{"compound": "ordered ScAl₀.₅Ga₁.₅", "space_group": "R-3m", "method": "PBE", "remark": "doubtful: it includes the strain energy of another functional's geometry", "mixing energy relative to ScAl₂ and ScGa₂ in the Fd-3m structure [meV per atom]": -16.84}